Calculated properties

PBEsol predicts that a substitutional Pt impurity at the Fe site in Be₁₂Fe [I4/mmm] (1 out of 4) has a substitution energy of -0.92 eV. PBEsol gives a neutral vacant Pt site (next to 4 Au and 8 Pt) in WPt₆Au [P4/mmm] (32-atom simulation cell, with respect to the elemental phases) a formation energy E_f of 1.22 eV. r2SCAN+D3(BJ)-ATM predicts that ordered Hf₀.₂Zr₀.₈Se₂ [C2/m] has a theoretical smallest direct gap of 0.691 eV. PBEsol gives Rb₄IrO₄ [I4/m] (remark: not the ground state) a volume of 20.6 Å³ per atom.